Calculated properties

| Compound | Symmetry | Case | Functional | Remark | top zone-centre optical mode [cm-1] |
|---|---|---|---|---|---|
| Ca3PbO5 | P-43m | - | DFT-PBEsol | without LO-TO splitting | 567 |
| TaNbAsN | Pc, no. 7 | - | DFT (r2SCAN) | without LO-TO splitting | 764 |
| AgPb$_2$Br$_5$ | C2/c, no. 15 | pressure: 0.5 GPa | DFT (r2SCAN) | without LO-TO splitting | 137 |
| TiNbCu$_2$ | P4/mmm, no. 123 | - | PET-OMAD-S (machine-learned potential) | without LO-TO splitting | 254 |